At the PBE+U level, Pb2TiMnO6 [P4/mmm] shows a density of states within about 0.2 eV of the Fermi level of 0.223 states/eV per atom, a spin polarisation near the Fermi level of 55.14 % and a largest spin moment on one atom of 3.348 μB.
At the GFN1-xTB (tight binding) level, Ga2Al4PAs5 [P3m1] shows an elastic constant C44 of 24.47 GPa, a Poisson's ratio (Hill average) of 0.295, a Vickers hardness (empirical estimate) of 4.624 GPa, a longitudinal speed of sound in a polycrystal of 5.094 km/s, a transverse speed of sound in a polycrystal of 2.748 km/s and an elastic Debye temperature of 324.5 K.